DFT results

orthorhombic Sr2PtAu (space group Amm2, No. 38) was studied in r2SCAN meta-GGA, where its bandwidth of hyperbolic dispersion equals 0.00 eV and its average interband dielectric loss factor ε″ over the 800–2500 nm band equals 6.7.
Within r²SCAN+U, monoclinic Li4Ni3Sb(PO4)4 (space group Pm, No. 6) is found to have a magnetic moment per atom of 0.04 Bohr magnetons per atom.
tetragonal Mg2Rh4GaSn (space group P4/mmm, No. 123) was studied in r2SCAN meta-GGA, where its Rh 4d contribution to N(E_F) in states per eV per Rh atom equals 0.26, its Ga 4s contribution to N(E_F) in states per eV per Ga atom equals 0.027, its Ga 4p contribution to N(E_F) in states per eV per Ga atom equals 0.12, its Sn 5s contribution to N(E_F) in states per eV per Sn atom equals 0.028 and its Sn 5p contribution to N(E_F) in states per eV per Sn atom equals 0.14.
Within r2SCAN meta-GGA, monoclinic SrRh3P3 (space group C2/m, No. 12) is found to have an absorption cross section per unit volume of a small sphere in water from 400 to 700 nm of 19 μm²/μm³ and an absorption cross section per unit volume of a small sphere in water from 700 to 1350 nm of 6.0 μm²/μm³.
Within r2SCAN meta-GGA, tetragonal CaRuRhSi2 (space group I-4m2, No. 119) is found to have a reflectance (λ = 450 nm) of 43 %, a reflectance (λ = 550 nm) of 49 %, a reflectance (λ = 633 nm) of 52 % and a reflectance (λ = 650 nm) of 52 %.
Within r2SCAN meta-GGA, tetragonal Sr2Ir4InSn3 (space group P-4m2, No. 115) is found to have a maximum ρλ over the transport axes of 35.3 ×10⁻¹⁶ Ω m².
orthorhombic Ce3NiPt2Pb2Sn (space group Amm2, No. 38) was studied in r2SCAN meta-GGA, where its DOS at E_F with SOC equals 0.55 per eV per atom.
CoTh2Br2 (space group C2/m) was studied in r²SCAN+rVV10, where its ε_1 at 633 nm equals 9.8 and its imaginary permittivity ε″ at 633 nm equals 5.0.
orthorhombic V6W5Mn (space group Immm, No. 71) was studied in r2SCAN meta-GGA, where its 44 component of the elastic stiffness tensor in Voigt notation equals 75.0 GPa, its 55 component of the elastic stiffness tensor in Voigt notation equals 120 GPa and its 66 component of the elastic stiffness tensor in Voigt notation equals 70.6 GPa.
hexagonal Sm2OSeF2 (space group P63/m, No. 176) was studied in r2SCAN meta-GGA, where its n-type DOS effective mass equals 1.6 m₀, its effective DOS N_c (T = 300 K) equals 5.1e+19 cm^-3, its energy of the next conduction band above the lowest one equals 0.10 eV, its valence-band hole effective mass equals 2.9 m₀, its m*_DOS,h equals 5.9 m₀ and its effective density of states in the valence band at room temperature equals 3.6e+20 cm^-3.
Within r2SCAN meta-GGA, tetragonal YMgGe (space group I4/mmm, No. 139) is found to have an Y 4d orbital occupancy per atom of 2.2, a mean energy of the filled yttrium 4d states measured from the Fermi level of -1.91 eV, a Ge 4s orbital occupancy per atom of 1.5, a mean energy of the filled germanium 4s states measured from the Fermi level of -8.41 eV, a Ge 4p orbital occupancy per atom of 3.6 and a mean energy of the filled germanium 4p states measured from the Fermi level of -2.12 eV.
orthorhombic RbAuUSe3 (space group Cmcm, No. 63) was studied in r²SCAN+rVV10, where its Au–Se nearest-neighbor distance equals 2.56 Å, its U–Se nearest-neighbor distance equals 2.86 Å and its Rb–Se nearest-neighbor distance equals 3.44 Å.